DFT results

crystal, space group, system, theory, calculated bandgap [eV]
rhombohedral Fe2Ni2Ga, R-3m, at the lattice parameters of Fe2Ni2Al, LDA, 0.00
hexagonal LuLiO2, P63/mmc, -, r²SCAN, 3.26
Mg2LuAg, F-43m, -, optPBE-vdW, 0.00
tetragonal Sc3In2Ga, P4/mmm, -, GGA-PBEsol, 0.00